| crystal | symmetry | functional | remark | ω_max(Γ) [cm^-1] |
|---|---|---|---|---|
| BaLa2TiN4 (barium lanthanum titanium nitride) | Cmcm, orthorhombic | DFT-r2SCAN | has imaginary modes; without LO-TO splitting | 764 |
| C4H5FO2 | P21/c, monoclinic | r2SCAN+rVV10 | without LO-TO splitting | 3397 |